At the PBEsol on HSE06 geometries level, a vacant oxygen site paired with oxygen-site fluorine (Va(O)–F(O)) in alpha-quartz GeO2 (charge 0, spin 1/2, about C1 symmetry, nucleus: Ge with 3 O at 1.78 to 1.79 Å, with the most spin) (remark: this charge is never the stable one) shows a quadrupole coupling eQVzz/h of ⁷³Ge of 21.4 MHz and a net spin on the atom (in its Voronoi cell) of 0.285 electrons.